First-principles data

r²SCAN+rVV10 predicts that the etch step *Al + *OH + HCl(g) → *Al-Cl + H2O(g) (HCl turning OH into H2O) on AlN(10-10), with one OH on each top Al and one H on each top N (0.93 nm² cell) (remark: the saddle covers only a later part of the step; the surface is metastable, as it has a lower form) has a Δμz per cell (TS − initial surface, z pointing out of the surface) of 0.01 e Å.
r²SCAN+rVV10 gives the etch step (*Si)2(*SiF)SnF + HF(g) → (*Si)(*SiF)SnF2 + *SiH (HF breaking the Sn-Si back bond; Sn in place of the reacting Si atom) on Si(100)-(2×1), with one F on each dimer atom (1.18 nm² cell) a Δμz per cell (TS − initial surface, z pointing out of the surface) of -0.04 e Å, a Hirshfeld charge on the reacting Si atom at the transition state of -0.04 e, a Hirshfeld charge on the reacting Sn atom at the transition state of 0.41 e, a Hirshfeld charge on the reacting F atom at the transition state of -0.15 e, a Hirshfeld charge on the reacting H atom at the transition state of 0.04 e and a change Δp in the outward component of the cell's electric dipole moment from the starting surface to the final state with products adsorbed of -0.11 e Å.
r²SCAN+rVV10 gives the etch step (*Cl)2(*N)GaCl → the surface without it + GaCl3(g) (GaCl3 leaving; once the site has reacted with 3 Cl2) on bare (10-10) surface of GaN (A_cell = 0.99 nm²) a shift in the out-of-plane dipole per cell relative to the pre-step surface (positive toward vacuum, after reaction and loss of any volatile product) of 0.34 e Å.
r²SCAN+rVV10 predicts that the etch step (*NH)(*O)SiF2 + H2O(g) → (*NH)SiF2(OH) + *OH (H2O breaking the Si-O back bond; once the site has reacted with 1 HF) on a-Si2N2O with coverages of 1.7 nm⁻² for NH2, 3.4 nm⁻² for OH and 3.4 nm⁻² for NH (at the Si that starts bonded to F at 1.58, F at 1.60, O at 1.62 and N at 1.68 Å, whose 1.62 Å bond breaks, 1.18 nm² cell) (remark: its edge-sharing tetrahedra may be unusually reactive; one patch of a glass that a learned potential made; one site of one small amorphous model; the surface is metastable, as it has a lower form) has a change Δp in the outward component of the cell's electric dipole moment from the starting surface to the final state with products adsorbed of -0.18 e Å.
r²SCAN+rVV10 predicts that the etch step (*Ge)3GeH + H2O(g) + H2O(g) → (*Ge)2GeH(OH) + *GeH + H2O(g) (H2O breaking the Ge-Ge back bond, with a second H2O as the proton's relay) on H/Ge(111) at a coverage of one H on every top-layer Ge atom (A_cell = 1.25 nm²) has a Δμz per cell (TS − initial surface, z pointing out of the surface) of 0.27 e Å and a shift in the out-of-plane dipole per cell relative to the pre-step surface (positive toward vacuum, after reaction and loss of any volatile product) of 0.11 e Å.
r²SCAN+rVV10 gives the etch step (*N)2SiF2 + FNO(g) → (*N)SiF3 + *N(NO) (FNO breaking the Si-N back bond; once the site has reacted with 1 HF) on amorphous Si3N4 with 4.3 F and 4.3 NH per nm² (at the Si that starts bonded to F at 1.58, F at 1.58, N at 1.72 and N at 1.74 Å, whose 1.72 Å bond breaks, 1.16 nm² cell) (remark: its edge-sharing tetrahedra may be unusually reactive; one patch of a glass that a learned potential made; one site of one small amorphous model; the surface is metastable, as it has a lower form) a change Δp in the outward component of the cell's electric dipole moment from the starting surface to the final state with products adsorbed of -0.27 e Å.
r²SCAN+rVV10 predicts that the etch step (*O)3ZrF + H2O(g) → (*O)2ZrF(OH)···*OH (H2O adding across the Zr-O back bond; Zr in place of the reacting Si atom) on (101)-oriented α-cristobalite SiO2 with 4.9 single surface silanol groups per square nanometer (A_cell = 1.63 nm²) has a change Δp in the outward component of the cell's electric dipole moment from the starting surface to the final state with products adsorbed of 0.08 e Å.
r²SCAN+rVV10 predicts that a neutral Sn atom on Si's site in H-saturated Si(001)-(2×1) with in-plane strain εxx = εyy = +1.5% (A_cell = 2.44 nm²) has a change in the cell's outward dipole (with Sn in the top atomic layer, from the slab with Sn in the ninth atomic layer) of 0.02 e Å, a change in the cell's outward dipole (with Sn in the second atomic layer, from the slab with Sn in the ninth atomic layer) of 0.01 e Å, a change in the cell's outward dipole (with Sn in the third atomic layer (between the dimer rows), from the slab with Sn in the ninth atomic layer) of 0.01 e Å, a change in the cell's outward dipole (with Sn in the third atomic layer (under a dimer row), from the slab with Sn in the ninth atomic layer) of -0.02 e Å, a change in the cell's outward dipole (with Sn in the fourth atomic layer (between the dimer rows), from the slab with Sn in the ninth atomic layer) of 0.00 e Å and a change in the cell's outward dipole (with Sn in the fourth atomic layer (under a dimer row), from the slab with Sn in the ninth atomic layer) of -0.01 e Å.
r²SCAN+rVV10 gives the reaction Si2Cl6(g) + H* → SiCl3* + SiHCl3(g) (exchange with a surface group; the two bonds swap partners) at a surface Ge atom next to Si on H-passivated Si(001)-2×1 (A_cell = 2.36 nm²) a change in the supercell dipole moment along the outward surface normal from the pre-reaction surface to the TS of -0.07 e Å, a Hirshfeld charge on the reacting Ge atom in the transition state of 0.00 e, a Hirshfeld charge on the reacting H atom in the transition state of -0.07 e and a shift in the cell's dipole toward the vacuum after the step and purge of any gaseous product, referenced to the pre-step surface of -0.19 e Å.
r²SCAN+rVV10 predicts that the etch step (*C)3SiH + H(g) → (*C)2SiH2 + *C• (H• breaking the Si-C back bond, from the Si side) on hydrogen-terminated 4H-SiC(0001) with one Si-H bond per top-layer Si atom (A_cell = 0.98 nm²) (remark: on the hexagonally stacked one of this polytype's two terraces) has a change Δp in the outward component of the cell's electric dipole moment from the starting surface to the final state with products adsorbed of 0.02 e Å.
r²SCAN+rVV10 gives the reaction AsH3(g) → AsH2* + H* (dissociative adsorption; AsH2 goes to the In atom and H to the P atom) at two bonded surface atoms (bare In and bare P) on bare InP (110) surface (A_cell = 1.47 nm²) a change in the supercell dipole moment along the outward surface normal from the pre-reaction surface to the TS of 0.13 e Å and a change in the cell's outward dipole (with the products adsorbed, from the surface before the step) of -0.08 e Å.
r²SCAN+rVV10 predicts that the etch step *OH + *OH → *O + H2O(g) (H2O forming from OH and a neighbouring OH; once the site has reacted with 2 HBr) on bare α-Al2O3(0001) (1.37 nm² cell) has a Δμz per cell (TS − initial surface, z pointing out of the surface) of -0.18 e Å, a vacuum-aligned highest occupied level of the product slab, free of gaseous products of -6.81 eV, a bottom of the slab's unoccupied states relative to vacuum at the end of the step, with any evolved gas removed of -2.73 eV and a shift in the out-of-plane dipole per cell relative to the pre-step surface (positive toward vacuum, after reaction and loss of any volatile product) of -0.20 e Å.
r²SCAN+rVV10 predicts that the etch step SOCl2(g) → Cl (on 1 Ti) + SOCl (on 1 O and 1 Ti) (SOCl2 breaking its S-Cl bond) on pristine anatase TiO2(101) (A_cell = 1.16 nm²) has a change Δp in the outward component of the cell's electric dipole moment from the starting surface to the final state with products adsorbed of -0.29 e Å.